Calculated properties

With harmonic transition-state theory on RPBE//rev-vdW-DF2, we obtain for the surface reaction SiOH* → OH* + Si* on the Si-terminated Mo₃Si(110) surface a log10 of the forward rate constant in s⁻¹ (200 °C) of 6.5, a log10 of the forward rate constant in s⁻¹ (300 °C) of 7.5, a log10 of the forward rate constant in s⁻¹ (400 °C) of 8.3 and a log10 of the backward rate constant in s⁻¹ (300 °C, per site at unit coverages) of 7.9.
Calculations on MoOCl₄(ads) → MoCl₄(ads) + O(ads) on Mo(110) at a Si precoverage of 10.7 nm⁻² (slab area 1.12 × 10⁻¹⁴ cm² per cell) with harmonic transition-state theory on rev-vdW-DF2 (remark: this method missed its lab check on clean surfaces' barriers; the surface itself rearranges; an adsorbed state may be short-lived; it may split as it lands; a ligand has nearly left the adsorbed molecule; may be too fast, as any rise to the separated fragments isn't counted) yield a log10 of the forward rate constant in s⁻¹ (200 °C) of 6.8, a log10 of the forward rate constant in s⁻¹ (300 °C) of 7.7 and a log10 of the forward rate constant in s⁻¹ (400 °C) of 8.4.
Calculations on neutral V(Si) in orthorhombic titanium disilicide (Fddd) with PBEsol on r2SCAN geometries (remark: not checked against measurements) yield a formation energy (against bulk Si) of 2.91 eV.
Calculations on a 5-layer stack of GaSe in AbbA BccB CaaC AbbA BccB stacking (site letters run upward through the stack, cations lowercase and anions uppercase) with r2SCAN+rVV10 (remark: not checked against measurements) yield a valence band maximum relative to the vacuum above (at 0.04 of the way from Γ to K) of -5.469 eV, a share of the valence band maximum on layer 1 from the bottom of 7 %, a share of the valence band maximum on layer 2 from the bottom of 22 %, a share of the valence band maximum on layer 3 from the bottom of 33 %, a share of the valence band maximum on layer 4 from the bottom of 27 % and a share of the valence band maximum on layer 5 from the bottom of 10 %.
With r2SCAN-D4//ωB97X-D3(BJ), we obtain for the gas-phase dissociative ionization e⁻ + BH(NEtMe) → B(NEtMe)⁺ + H + 2 e⁻ (remark: not checked against measurements) a thermochemical threshold energy at 0 K of 10.88 eV.
Calculations on an O atom (bonded to 4 In; 3.26 Å from the defect) at an O vacancy (charge 0; the missing O was bonded to 2 In and 1 Ga; nearest metals Ga at 1.6 Å, In at 2.0 Å, In at 2.2 Å, Ga at 3.0 Å and In at 3.5 Å) in amorphous InGaO_x (In/Ga = 3/1) with DFT-r2SCAN (remark: not checked against measurements; a learned potential made the glass; with the core hole its sign may differ) yield an initial-state O 1s binding-energy shift (relative to its element's mean in the defect-free film) of 0.43 eV and an initial-state O 1s binding-energy shift (relative to the same atom without the defect) of 0.09 eV.
With ωB97M-V//r2SCAN+rVV10, we obtain for Mo(NMe2)4 adsorbed on amorphous SiO2 with 2.1 OSiMe3 and 2.1 OH per nm² (coverage 0.69 × 10¹⁴ cm⁻², molecular state) (remark: not checked against measurements; one small patch, and a learned potential made the glass; the surface is metastable, as it has a lower form) an adsorption energy (negative if bound) of -0.81 eV.
Calculations on the reaction Fe* + Hacac(g) → Fe(acac)* + H* (on O) at a top Fe atom (originally bonded to 5 O) on bare α-Fe2O3(01-12) (1.35 nm² cell) with r2SCAN+rVV10 (remark: not checked against measurements) yield a reaction energy of the ligand's uptake of -2.18 eV.
With PBEsol on HSE06 geometries, we obtain for interstitial Li in monoclinic HfO2 (P21/c) (charge 0, spin 1/2, about C1 symmetry, nucleus: Hf with 7 O at 2.05 to 2.26 Å and 1 Li at 2.43 Å, with the most spin) (remark: this charge is never the stable one) a net spin on the atom (in its Voronoi cell) of 0.233 electrons.
With r2SCAN with half a core hole, we obtain for an O atom (neighbours Ga at 1.81 Å (which has 4 O), In at 2.11 Å (5 O), In at 2.34 Å (5 O); 2.06 Å from the defect) at an O vacancy (charge +2; the missing O was bonded to 1 In, 1 Ga and 1 Zn; nearest metals Zn at 1.7 Å, Ga at 2.0 Å, In at 2.3 Å, Ga at 2.6 Å and Ga at 2.8 Å) in amorphous multicomponent oxide with In, Ga and Zn cations in a mole ratio of 1:3:2 (broadening = 1 eV, energy calibrated to expt. ZnO peak) (remark: such values missed their lab check; a learned potential made the glass) an onset of the O K-edge absorption (where the cross-section reaches 0.25 Mb) of 531.40 eV, a centroid of the O K-edge absorption (over 528 to 548 eV) of 538.52 eV, a peak energy of the O K-edge absorption (1st of 3 peaks) of 533.9 eV, a peak energy of the O K-edge absorption (2nd of 3 peaks) of 536.3 eV and a peak energy of the O K-edge absorption (3rd of 3 peaks) of 540.6 eV.
Calculations on cyclo[CH(SiH₂)CHCHCHCH]* → cyclo[CH(SiH)CHCHCHCH]* + H* on Ni/Si-terminated NiSi(111) with r2SCAN+rVV10//rev-vdW-DF2 (remark: the same calculation in rev-vdW-DF2 missed its lab check; the surface itself rearranges; a lower path, on which other bonds change too, may exist) yield an activation barrier from the adsorbed reactant of 0.29 eV.
With HSE06 on r2SCAN+rVV10 geometries, we obtain for ZrO₂ + 6.25 at.% Ti (cation basis), orthorhombic Pbca, antipolar (film constrained in plane to the (111) net of the polar phase, biaxially strained by +2%, own lowest-energy orientation, alloy modeled by one Zr₃₀Ti₂O₆₄ SQS) (remark: not checked against measurements) an energy relative to the polar Pca21 film of 26.9 meV per formula unit.